Simulation summary

formula; case; method; remark; E_B for H relative to H_i 5.1 Å into GaN (E_F at GaN VBM, E_B > 0 bound) [eV]
a Ga vacancy with added H near the interface of Al2O3 on GaN(0001); 0.8 Å into the GaN from interface 1, the Ga face, (0001), of GaN against Al2O3; r2SCAN meta-GGA; "one site in one model; the defect moves or rebonds away from this site; includes a wider rearrangement of the stack; not checked against measurements"; 1.61